Crystal & Symmetry & System & Functional & Remark & Binding energy of the solute–vacancy pair (positive values mean binding) [eV] \\
\hline
titanium(III) nitride & Fm$\bar{3}$m, #225 & gold diffusion by exchange with a vacancy, N-site substitutional–vacancy pair, vacancy also on the N site & r2SCAN & not checked against measurements & 0.04 \\
nickel monoaluminide & Pm$\bar{3}$m, #221 & sodium diffusion by exchange with a vacancy, Al-site substitutional–vacancy pair, vacancy also on the Al site & optB86b-vdW on r2SCAN geometries & not checked against measurements & 0.22 \\